At the GGA-PBEsol level, the Ba-Cu-Al compound BaCuAl2 in R-3m (with the lattice vectors of BaPtAl2) shows a density of states within about 0.2 eV of the Fermi level of 0.799 states/eV per atom, a mean Fermi velocity of 3.956 10⁵ m/s, a Drude plasma energy (mean over directions) of 4.476 eV, a resistivity times mean free path, ρλ (mean over directions) of 13.04 10⁻¹⁶ Ω m², a resistivity times mean free path, ρλ (in the basal plane) of 11.28 10⁻¹⁶ Ω m² and a resistivity times mean free path, ρλ (along c) of 18.97 10⁻¹⁶ Ω m².